Computed values

1. amorphous HfO<sub>2</sub> with 6.7 OH per 100 Å² of surface, reaction O-[C3H7Cl2Si]* + HfCl4 → O-HfCl3* + [C3H7Cl2Si]Cl* at a full inhibitor layer of trichloro(propyl)silane (bound by Si(nPr)Cl3 + H* → SiC3H7Cl2* + HCl; 2.5 per nm²), less one molecule per cell,, 1.19 nm² cell, gas at 10 Pa: transition-state theory on optB88-vdW//r²SCAN+rVV10 (remark: not checked against measurements; an unconfirmed saddle; one patch of a glass that a learned potential made; with estimated vibrations) log10 of the forward rate constant from the adsorbed state (s⁻¹) at 250 °C 0.1